Calculated properties

r2SCAN gives the (105) surface of NaNdO2 (I41/amd) a specific surface energy of 0.89 J m-2.
r2SCAN predicts that a (211) slab of cubic Laves phase CaPt2 has a specific surface energy of 1.46 J m-2.
r2SCAN+rVV10 gives the (010) surface of C6H18B10O2 (P-1) a specific surface energy of 0.12 J m-2.
r2SCAN predicts that the (11-1) surface of BaRhHf7O16 (P1) (remark: may be polar) has a specific surface energy of 1.10 J m-2.
r2SCAN gives a (110) slab of Cu8In7RhSe8S8 (C2) a specific surface energy of 0.49 J m-2.
r2SCAN predicts that the (111) surface of CaAl12 (I4/mmm) has a specific surface energy of 0.88 J m-2.
r2SCAN gives a (105) slab of Ba2Zn3As2O2 (I4/mmm) a specific surface energy of 0.58 J m-2.
r2SCAN predicts that a (111) slab of Cu3GeSe4 (I-42m) has a specific surface energy of 0.51 J m-2.
r2SCAN+D4 gives a (11-20) slab of ordered GeTe0.875Se0.125 (R3m) a specific surface energy of 0.43 J m-2.
r2SCAN predicts that a (112) slab of LaZn3Si (I4mm) has a specific surface energy of 1.16 J m-2.
r2SCAN predicts that a (101) slab of scheelite-type LiLuF4 has a specific surface energy of 0.72 J m-2.
r2SCAN predicts that a (112) slab of Zn2SiSe4 (I-4) has a specific surface energy of 0.52 J m-2.
r2SCAN predicts that a (42-1) slab of Ba2Zr3S8 (C2/m) has a specific surface energy of 0.46 J m-2.
r2SCAN predicts that a (0001) slab of HfTa2GeC2 (P63/mmc) has a specific surface energy of 2.13 J m-2.
r2SCAN gives a (105) slab of GdAlSi (I41md) a specific surface energy of 1.20 J m-2.
r2SCAN+rVV10 gives the (10-10) surface of Sc4AsTe3 (P63/mmc) a specific surface energy of 0.89 J m-2.
r2SCAN gives a (30-1) slab of SrMg2Ga2N4 (Cm) (remark: may be polar) a specific surface energy of 1.30 J m-2.
r2SCAN+U gives the (01-12) surface of Zn2Fe3CrO8 (R-3m) a specific surface energy of 1.36 J m-2.
r2SCAN gives a (111) slab of Ag7ZnCr8Hf8S32 (Fmm2) a specific surface energy of 0.72 J m-2.
r2SCAN+rVV10 gives a (112) slab of MgMnTe2 (P-4m2) a specific surface energy of 0.49 J m-2.
r2SCAN gives a (10-14) slab of SrCu4As2 (R-3m) a specific surface energy of 0.74 J m-2.
r2SCAN predicts that a (100) slab of ordered Mg0.5Zn0.5 (Pmma) has a specific surface energy of 0.78 J m-2.
r2SCAN+rVV10 predicts that a (110) slab of Cu2ZnSiTeS3 (Cm) has a specific surface energy of 0.60 J m-2.
r2SCAN+rVV10 gives a (100) slab of LiZnPS4 (I-4) a specific surface energy of 0.44 J m-2.